DFT results

WAg₂Cu (space group P4/mmm) | PBEsol | heat of formation 0.40 eV atom⁻¹
Ag₂BC₂ (space group I4/mmm) | PBEsol | heat of formation 1.22 eV atom⁻¹